First-principles data

Calculations on the 11 O atoms (those within 4 Å of the defect) at an O vacancy (charge +2; the missing O was bonded to 2 Ga and 3 Zn; nearest metals Zn at 2.1 Å, Ga at 2.2 Å, Zn at 2.4 Å, Zn at 2.4 Å and Ga at 2.8 Å) in amorphous InGaZnO4 of low density (5.53 g/cm³) with r2SCAN meta-GGA (remark: not checked against measurements; a learned potential made the glass; includes a lasting rearrangement of the glass; without the cell's charged background, about 0.2 eV higher per unit of positive charge) yield a mean initial-state O 1s binding-energy shift (relative to the same atoms without the defect) of 0.12 eV.